Calculated properties

V(NMe2)4 adsorbed on bare Cu(111), adsorbed as the whole molecule, 1.14 per square nanometre
functional: rev-vdW-DF2
remark: the same calculation in r2SCAN+rVV10 missed its lab check
adsorption energy, negative when adsorption is favourable: -0.71 eV

Al(CH3CH(CH2)CH3)I2 adsorbate on Al3Sc(111) with mixed Al/Sc termination
functional: optB88-vdW//rev-vdW-DF2
remark: the same calculation in rev-vdW-DF2 missed its lab check; some starts fell apart, so it may be short-lived
surface binding energy of the adsorbate, E_b (negative if bound): -2.49 eV
ΔE_form (ref. Al(s), CH4(g), HI(g), H2(g)): -2.11 eV

C2H4 on the (0001) face of low-quartz SiO2 bearing 9.7 geminal silanol groups per nm², adsorbed as the whole molecule, 0.70 per square nanometre
functional: HSE06-D3//r2SCAN+rVV10
remark: the same calculation in r2SCAN+rVV10 missed its lab check
adsorption energy, negative when adsorption is favourable: -0.23 eV

H2 on Co(0001)
functional: RPBE//rev-vdW-DF2
remark: the same calculation in rev-vdW-DF2 missed its lab check
surface binding energy of the adsorbate, E_b (negative if bound): -0.02 eV

HfCp(NMe2)3 adsorbed on fluorinated monoclinic HfO2(-111), with 18.3 F per nm², adsorbed as the whole molecule, 0.76 per square nanometre
functional: r2SCAN+rVV10 in VASP
remark: not checked against measurements; the surface is metastable, as it has a lower form; a bond of the surface opens
adsorption energy, negative when adsorption is favourable: -1.85 eV

XeF2 adsorbed on fluorinated α-Al2O3(0001), with 15.3 bridging F per nm², coverage 0.73 per nm², intact
functional: ωB97M-V//r2SCAN+rVV10
remark: not checked against measurements
adsorption energy, negative when adsorption is favourable: -0.27 eV

HfBr4 adsorbed on bare RuO2(110), coverage 0.85 per nm², intact
functional: r2SCAN+rVV10
remark: this method missed its lab check; partly dissociated, with a bond stretched by over 18%; the slab's magnetism is unchecked; the slab's magnetism is probably much exaggerated; at best metastable, as a reacted form is lower in r2SCAN+rVV10
adsorption energy, negative when adsorption is favourable: -3.36 eV

incoming F atom adsorbed on Ir(111) with 3.9 C per nm² already on the surface, 1.03 nm² of surface per periodic cell
functional: optB88-vdW//rev-vdW-DF2
remark: the same calculation in rev-vdW-DF2 missed its lab check on clean surfaces; the search may have missed a lower arrangement of the layer
surface binding energy of the adsorbate, E_b (negative if bound): -3.56 eV
shift in adsorption energy vs. the clean surface (positive if weaker): 0.05 eV

I2(ads) on CoSi2(111) with Si termination
functional: optB88-vdW//rev-vdW-DF2
remark: the same calculation in rev-vdW-DF2 missed its lab check; some starts fell apart, so it may be short-lived
surface binding energy of the adsorbate, E_b (negative if bound): -1.13 eV
formation energy with HI(g) and H2(g) as reference states: -1.17 eV

(3-aminopropyl)triethoxysilane adsorbed on Si(100)-(2×1), with one OH and one H on each dimer, and every OH on the same side of the row, adsorbed as the whole molecule, 0.42 per square nanometre
functional: HSE06-D3//r2SCAN+rVV10
remark: not checked against measurements
adsorption energy, negative when adsorption is favourable: -1.41 eV

WF6/GaN(10-10), clean surface, adsorbed as the whole molecule, 1.01 per square nanometre
functional: HSE06-D3//r2SCAN+rVV10
remark: not checked against measurements; partly dissociated, with a bond stretched by over 18%
adsorption energy, negative when adsorption is favourable: -2.56 eV

Ti(CH3)2Cp2 adsorbed on Si-terminated TiSi(210) (axes b < c < a)
functional: r2SCAN+rVV10//rev-vdW-DF2
remark: the same calculation in rev-vdW-DF2 missed its lab check
surface binding energy of the adsorbate, E_b (negative if bound): -1.13 eV
formation energy, ΔE_form, using solid Ti, CH4 gas and H2 gas as references: 11.61 eV

SiMe3(NMe2) adsorbed on a free monolayer of MoS2, adsorbed as the whole molecule, 0.72 per square nanometre
functional: ωB97M-V//r2SCAN+rVV10
remark: not checked against measurements
adsorption energy, negative when adsorption is favourable: -0.66 eV

AlMe3 adsorbed on W(110), with half a layer of O in threefold hollows (2×1), adsorbed as the whole molecule, 0.88 per square nanometre
functional: RPA@PBEsol//r2SCAN+rVV10
remark: not checked against measurements; counts from the monomer, though the vapour can be largely dimers; at best metastable, as a reacted form is lower in r2SCAN+rVV10
adsorption energy, negative when adsorption is favourable: -1.07 eV

ZnEt2 adsorbed on TiN(111), with a full layer of O in the places of the next N, and H on one O in three, coverage 0.62 per nm², intact
functional: vdW-DF2
remark: not checked against measurements; an idealized termination
adsorption energy, negative when adsorption is favourable: -0.56 eV

HCl/C54-TiSi2(111) (Si-terminated, Si precoverage 8.8 nm⁻²), 1.36 nm² of surface per periodic cell
functional: optB88-vdW//rev-vdW-DF2
remark: the same calculation in rev-vdW-DF2 missed its lab check on clean surfaces
surface binding energy of the adsorbate, E_b (negative if bound): -0.28 eV
shift in adsorption energy vs. the clean surface (positive if weaker): -0.03 eV